## zinc-blende AlAs [F-43m, No. 216], Ta at the Al position (TaAl), charge +2
PBEsol results
remark: from a small supercell, whose images affect the defect strongly
diagonal element of the isotropic on-site force-constant matrix of Ta: 17.1 eV/Å²